| formula | space group | system | theory | result |
|---|---|---|---|---|
| Ti3Ru | Cmcm | Ni substituting for Ru, 1 in 8 | r²SCAN | energy of substitution 0.98 eV |
| Hf3Zr3AuSb2 | P-62m | (10-10) surface, 6.7 Å film | r²SCAN | nearest-neighbor distance averaged over all atoms 2.863 Å; height difference between the highest and lowest nuclei in the film 4.822 Å; shortest interatomic distance 2.687 Å |
| ordered Ta0.5Nb0.5P | Pc | Si atom occupying a P lattice site (next to 1 Nb and 5 Ta), 1-in-16 replacement | GGA-PBEsol | energy of substitution 1.65 eV |
| NbCu3S3Se | R3m | Co atom occupying a Cu lattice site, 1-in-12 replacement | r2SCAN+rVV10 | net spin magnetic moment per cell 2 μ_B; highest spin moment of any atom 1.852 μ_B |